Simulation summary

isolated slab with 6 metal-atom layers built from bulk P42/nmc HfO2 in the (110) orientation, indexed on a 3.6 × 3.6 × 5.2 Å cell, at -1.5% biaxial strain, bare by PBEsol on r2SCAN+rVV10 geometries (remark: not checked against measurements) → ΔE_bulk of the parent crystal at the same strain vs. the strain-free m-phase (P21/c) 155.7 meV per cation
unsupported 6-cation-layer (100) slab cleaved from ferroelectric o-Hf0.5Zr0.5O2 (Pca21), polar axis c, Hf and Zr in alternate planes, at +1.5% biaxial strain, bare by LDA on r2SCAN+rVV10 geometries (remark: not checked against measurements) → ΔE_bulk of the parent crystal at the same strain vs. the strain-free m-phase (P21/c) 86.0 meV per cation
unsupported 6-cation-layer (001) slab cleaved from ferroelectric o-ZrO2 (Pca21), polar axis c, at -1.5% biaxial strain, bare, faces named by its polarization as cut by r2SCAN+rVV10 (remark: not checked against measurements) → ΔE_bulk of the parent crystal at the same strain vs. the strain-free m-phase (P21/c) 57.5 meV per cation